Calculated properties

Crystal; Symmetry; Theory; Remark; Result
Al1 Ga2 O4; R3m; DFT (r2SCAN); -; "shear modulus of elasticity 57 GPa; Young's modulus (Y) 151 GPa"
Cd1 Pd15 Pt18 Se30; P4̄3m; DFT (r2SCAN); -; computed Eg 0.00 eV
Nb1 Ru2 Ti1(150); Cmmm; DFT (r2SCAN); -; surface energy 2.62 J/m²
Al1 Co3 Cu4 O8; P6₃/mmc; Meep, on r2SCAN+U with the gap of HSE06; -; "extinction ratio of the wire-grid polariser at a wavelength of 248 nm 52.9 dB; transmission of the wire grid at 248 nm 40 %"
O8 Pt1 Ti3; P4̄2₁m; r2SCAN+U; -; ΔHf -2.57 eV atom⁻¹
Na1 Ni4 O8; P6₃/mmc; r2SCAN+U; the magnetic order is undecided; magnetic moment 0.08 Bohr magnetons per atom
I1 Si1 Y1; P3̄m1; DFT (r2SCAN); -; "theoretical density 4.73 g/cm³; formation energy ΔEcp relative to the most competing phases -1 meV atom⁻¹; cohesive energy (E_coh) 4.50 eV atom⁻¹; total density of states (TDOS) at EF 0.25 per eV per atom"
rhombohedral As₂Te₃; -; r2SCAN+rVV10; -; magnetic moment 0.00 Bohr magnetons per atom